Simulation summary

Compound, Symmetry, Functional, Magnetic anisotropy constant K [MJ/m³], E_MCA [meV per magnetic atom]
triclinic KNaMnSi4O10, P-1, r2SCAN with spin–orbit coupling, 0.020, 0.029